Simulation summary

1. rhombohedral Cd4S2SeTe (R3m): DFT (PBE) (remark: doubtful: it includes the strain energy of another functional's geometry) E_form -0.55 eV/atom
2. rhombohedral ordered Si0.5Ge0.3Sn0.2 (R3m): PET-OMAD-S (machine-learned potential) E_form 0.09 eV/atom